Crystal; Symmetry; System; Theory; Remark; Result
A15 Nb3Bi; -; structure optimized with r2SCAN; GGA-PBEsol; -; resistivity–mean free path product, constant-λ approximation 33.1 ×10⁻¹⁶ Ω m²
Mg2Ir5AlB2; P4/mbm, No. 127; structure optimized with r2SCAN; HSE; -; "(ρ₀λ)_a, constant mean free path 24.2 ×10⁻¹⁶ Ω m²; (ρ₀λ)_c, constant mean free path 11.2 ×10⁻¹⁶ Ω m²; ρ×λ figure of merit (constant mean free path, from the isotropic average of the conductivity tensor) 17.4 ×10⁻¹⁶ Ω m²"
Mg4Ir7As6; Im-3m; r2SCAN structure; GGA-PBEsol; -; resistivity–mean free path product, constant-λ approximation 24.4 ×10⁻¹⁶ Ω m²
NbNiAs2; Pnma, No. 62; DFT-r2SCAN optimised structure, b_0 < a_0 < c_0; HSE; -; "(ρ₀λ)_a, constant mean free path 23.5 ×10⁻¹⁶ Ω m²; ρ₀λ product along b (constant mean free path approximation) 23.8 ×10⁻¹⁶ Ω m²; (ρ₀λ)_c, constant mean free path 30.6 ×10⁻¹⁶ Ω m²; ρ×λ figure of merit (constant mean free path, from the isotropic average of the conductivity tensor) 25.6 ×10⁻¹⁶ Ω m²"
theta-CuGa2; -; -; LAK; not checked against measurements; "(ρ₀λ)_a, constant mean free path 9.17 ×10⁻¹⁶ Ω m²; (ρ₀λ)_c, constant mean free path 14.7 ×10⁻¹⁶ Ω m²; ρλ averaged over directions at constant λ 10.5 ×10⁻¹⁶ Ω m²"
YIr2Si2; I4/mmm; r2SCAN structure; r2SCAN with spin–orbit coupling; -; "(ρ₀λ)_a, constant mean free path 21.6 ×10⁻¹⁶ Ω m²; (ρ₀λ)_c, constant mean free path 12.2 ×10⁻¹⁶ Ω m²; ρ×λ figure of merit (constant mean free path, from the isotropic average of the conductivity tensor) 17.2 ×10⁻¹⁶ Ω m²"
Zr6CoAs2; P-62m, No. 189; structure optimized with r2SCAN; HSE; -; "(ρ₀λ)_a, constant mean free path 43.3 ×10⁻¹⁶ Ω m²; (ρ₀λ)_c, constant mean free path 7.25 ×10⁻¹⁶ Ω m²; ρ×λ figure of merit (constant mean free path, from the isotropic average of the conductivity tensor) 16.3 ×10⁻¹⁶ Ω m²"
YSn2; Cmcm, No. 63; crystal structure from r2SCAN, cell edges c, a, b in order of increasing length; GGA-PBEsol; -; "(ρ₀λ)_a, constant mean free path 17.2 ×10⁻¹⁶ Ω m²; ρ₀λ product along b (constant mean free path approximation) 21.2 ×10⁻¹⁶ Ω m²; (ρ₀λ)_c, constant mean free path 12.1 ×10⁻¹⁶ Ω m²; ρ×λ figure of merit (constant mean free path, from the isotropic average of the conductivity tensor) 16.0 ×10⁻¹⁶ Ω m²"
HfSb; Cmcm, No. 63; r²SCAN geometry, a < b < c setting; GGA-PBEsol; -; "(ρ₀λ)_a, constant mean free path 27.4 ×10⁻¹⁶ Ω m²; ρ₀λ product along b (constant mean free path approximation) 29.8 ×10⁻¹⁶ Ω m²; (ρ₀λ)_c, constant mean free path 25.9 ×10⁻¹⁶ Ω m²; ρ×λ figure of merit (constant mean free path, from the isotropic average of the conductivity tensor) 27.6 ×10⁻¹⁶ Ω m²"
α-LiBi; -; -; LAK; not checked against measurements; "(ρ₀λ)_a, constant mean free path 8.41 ×10⁻¹⁶ Ω m²; (ρ₀λ)_c, constant mean free path 16.4 ×10⁻¹⁶ Ω m²; ρλ averaged over directions at constant λ 10.0 ×10⁻¹⁶ Ω m²"
metallic lead; Fm-3m, No. 225; structure optimized with r2SCAN; GGA-PBEsol; -; resistivity–mean free path product, constant-λ approximation 8.22 ×10⁻¹⁶ Ω m²
HfBi2; Pnnm, No. 58; crystal structure from r2SCAN, cell edges c, a, b in order of increasing length; LAK; without dispersion, so weakly bound layers or chains may lie too far apart; "(ρ₀λ)_a, constant mean free path 124 ×10⁻¹⁶ Ω m²; ρ₀λ product along b (constant mean free path approximation) 56.8 ×10⁻¹⁶ Ω m²; (ρ₀λ)_c, constant mean free path 59.9 ×10⁻¹⁶ Ω m²; ρ×λ figure of merit (constant mean free path, from the isotropic average of the conductivity tensor) 70.8 ×10⁻¹⁶ Ω m²"